When ordered WSe0.25S1.75 (Cm) (biaxially strained by -3% in the (100) plane, cell otherwise fixed) is calculated with PBE+D3(BJ), the hole mass (harmonic mean over directions) is 0.778 m_e, the energy relative to the unstrained cell is 32.05 meV/atom and the mean in-plane stress, positive in tension is -10.12 GPa.
We ran PBE on W5Ge3Si7 (Fmm2) (+0.75% biaxial strain in the (001) plane) and found that its volume is 14.4 Å³/atom.
When Na4CrNi3O8 (R-3m) is calculated with r²SCAN, the largest spin moment on one atom is 2.250 μB.
We ran PBEsol on W8SiCN6 (Fmm2) (-1% uniaxial strain parallel to [100]) and found that its density of states within about 0.4 eV of the Fermi level is 0.421 states/eV per atom, its energy relative to the unstrained cell is 2.026 meV/atom and its uniaxial stress, positive in tension is -5.694 GPa.
When Sr3HfTiO7 (I4mm) (ε_biax = +1.2% in the (001) plane) is calculated with PBE0, the calculated band gap is 4.04 eV.
We ran EAM (force field) on Co5AgCu2 (Pm) and found that its bulk modulus is 142 GPa.
When ordered Hf0.75Zr0.25O2 (I-42m) (-1% uniaxial strain parallel to [001]) is calculated with PBEsol, the lattice constant a is 5.041 Å, the lattice constant c is 10.18 Å, the density is 9.686 g/cm³, the mean distance to the nearest neighbour is 2.063 Å, the shortest distance from O to its first shell of neighbours is 2.059 Å and the longest distance from O to its first shell of neighbours is 2.572 Å.
When vanadium(IV) oxide (VO2) (Fm-3m) is calculated with LDA+U, the density of states at the Fermi level is 0.550 states/eV per atom, the mean Fermi velocity is 1.568 10⁵ m/s, the spin polarisation near the Fermi level is 99.96 % and the largest spin moment on one atom is 1.220 μB.